GGA-PBEsol run on cesium gallium fluoride (Cs3GaF6) in No. 148 finished: calculated electronic band gap = 6.04 eV
optB86b-vdW run on Pd-Ag-Zn compound Pd2AgZn in No. 123, neutral vacant Ag site, 32-atom cell finished: density of states within about 0.4 eV of the Fermi energy = 0.265 states/eV per atom
SCAN+rVV10 run on ordered In0.4Ga0.6P0.2Sb0.8 in No. 8, neutral vacant Ga site (next to 3 P and 1 Sb), 30-atom cell finished: calculated energy gap between occupied and unoccupied states = 0.000 eV
GGA-PBEsol run on FrScSe2 in P63/mmc, (11-20) surface, 8.0 Å film finished: EA = 2.36 eV